PdTeSe(11-20) surface (P3m1), 5.9 Å film by DFT-PBEsol -> surface energy per unit area 0.73 J m-2
MgCd₃Se₂Te₂ (Pm), point defect V_Se[0] (next to 4 Cd), 32-atom cell, from the pure elements by DFT-r2SCAN (remark: doubtful: it includes the strain energy of another functional's geometry) -> formation energy 2.93 eV
CuAu-type NaBi, point defect Na_Bi[0], 32-atom cell, Bi-rich by WC (remark: doubtful: it includes the strain energy of another functional's geometry) -> formation energy 0.98 eV
Al₃GaO₆ (R3), point defect Si_Ga, 1 in 4 by DFT-PBE -> lattice constant a 4.878 angstrom, c-axis length 13.27 angstrom, average of the 6 shortest interatomic distances from the doping site 1.862 angstrom, change in cell volume per atom 0.386 %
YCI, point defect Cl_C in a sheet, 25% Cl by DFT-PBEsol (remark: doubtful) -> workfunction 4.57 eV
Ge₃Sn₃N₈ (Pm) by DFT-PBE (remark: doubtful: it includes the strain energy of another functional's geometry) -> ΔHf 0.23 eV per atom
W4S5Se3 (P3m1), Ta substituting for W (site 4 of 4), 1 in 12 by DFT (LDA) (remark: doubtful: it includes the strain energy of another functional's geometry) -> energy of substitution -0.71 eV
GeSb₂Se₄ (R-3m) by DFT-r2SCAN -> density of electronic states g(E) within roughly 0.4 eV on either side of the Fermi level 0.388 states/eV per atom
Zr₂NbMoC₄ (P-1), point defect B_C (next to 2 Mo, 1 Nb and 3 Zr), 1 in 16 by DFT-r2SCAN -> density of electronic states g(E) within roughly 0.4 eV on either side of the Fermi level 0.342 states/eV per atom
Hf₂TiSnS₈ (Cm) by PET-MAD-S 1.6+D3(BJ) (machine-learned potential) -> lowest ω_opt(Γ) (< 0 if imaginary) 43.92 cm-1
CsRbZrCl₆ (F-43m) by HSEsol -> calculated E_gap 4.92 eV
Ta₂MoCo (Fm-3m) by DFT-PBEsol -> net spin moment 0.23 μB/atom
CdHgSeTe (P3m1), In substituting for Cd, 1 in 9 by AM05 (remark: doubtful: it includes the strain energy of another functional's geometry) -> energy of substitution 0.23 eV
TiPtSi2 (Pm), neutral Si-on-Pt antisite (next to 6 Si and 4 Ti), 32-atom cell, from the pure elements by DFT-r2SCAN (remark: doubtful: it includes the strain energy of another functional's geometry) -> formation energy 2.36 eV
Ti₂CoNiSi₈ (Cmmm), point defect Si_Ti[0], 24-atom cell, from the pure elements by PET-MAD-S 1.6 (machine-learned potential) -> formation energy 3.58 eV
BiSbTe₃ (R3m), 2D form, 1 layer by DFT-HSE06 (remark: doubtful) -> CBM depth below vacuum 4.21 eV
TiNbRu₄Al₂ (P4/mmm), point defect V_Al[0] (site 1 of 2), 32-atom cell by DFT-r2SCAN -> mean radial shift ⟨Δr⟩ of the defect's first neighbours (negative if inward) 0.001 angstrom, maximum host-atom displacement 0.043 angstrom
TaNbAsP (Imm2) by revPBE (remark: doubtful) -> avg. Fermi velocity vF 3.224 10⁵ m/s
B2 ScAg(110) surface, 7.3 Å film by PW91 -> surface energy per unit area 1.26 J m-2
CaPd5 (P6/mmm), Cd substituting for Ca, 1 in 6 by r2SCAN+SOC -> density of electronic states g(E) within roughly 0.4 eV on either side of the Fermi level 0.776 states/eV per atom
CdZnO₂(010) surface (Pmc2₁), 6.0 Å film by DFT-PBEsol -> CBM depth below vacuum 5.04 eV
rutile GeO₂(100) surface (P4₂/mnm), 6.7 Å film by DFT (LDA) -> surface energy per unit area 1.36 J m-2
WMoS₂Te₂ (P-6m2), point defect W_Te[0], 24-atom cell, from the pure elements by rVV10 -> formation energy 3.93 eV
GeSiO₄(100) surface (Pmn2₁), 8.3 Å film by LAK (remark: doubtful: it includes the strain energy of another functional's geometry) -> surface energy per unit area 2.23 J m-2